Simulation summary

Si at a symmetric tilt GB (Σ11, GB plane (332), rotation axis [1-10]) in W (bcc), substitutional solute on the W site, 1.06 atoms nm⁻² | PBEsol + Landauer transport (remark: the same calculation in r2SCAN missed its lab check on pure metals' clean boundaries; may not be converged) | specific resistance added to the clean boundary's -0.18 fΩ m² | specific resistance 1.36 fΩ m² | mean electron reflection probability 55.6 % | Landauer conductance per area 0.4103 ×10¹⁵ S/m²
scandium-containing Σ = 3 (111)[1-10] symmetrical tilt (coherent twin) boundary in face-centred cubic Cu, substitutional solute on the Cu site, 1.51 atoms nm⁻² | PBEsol + Landauer transport (remark: the same calculation in r2SCAN missed its lab check on pure metals' clean boundaries; the solute hardly binds there; the solute's site lies off the boundary plane; may not be converged) | specific resistance added to the clean boundary's 0.124 fΩ m² | specific resistance 0.151 fΩ m² | mean electron reflection probability 14.4 % | Landauer conductance per area 0.9541 ×10¹⁵ S/m²
W in fcc Ir (at the Σ3 (112)[1-10] STGB), substitutional solute on the Ir site, 1.38 atoms nm⁻² | LAK + Landauer transport (remark: the same calculation in r2SCAN missed its lab check on pure metals' clean boundaries; the solute hardly binds there; the solute's site lies off the boundary plane; may not be converged) | specific resistance added to the clean boundary's 0.059 fΩ m² | specific resistance 0.662 fΩ m² | mean electron reflection probability 56.5 % | Landauer conductance per area 0.8532 ×10¹⁵ S/m²
Sn at the Σ3 (112)[1-10] symmetric tilt grain boundary in fcc Rh, substituting for Rh, 2.83 solute atoms per nm² | PBEsol + Landauer transport (remark: the same calculation in r2SCAN missed its lab check on pure metals' clean boundaries; may not be converged) | specific resistance added to the clean boundary's 0.116 fΩ m² | specific resistance 0.501 fΩ m² | mean electron reflection probability 53.5 % | Landauer conductance per area 1.068 ×10¹⁵ S/m²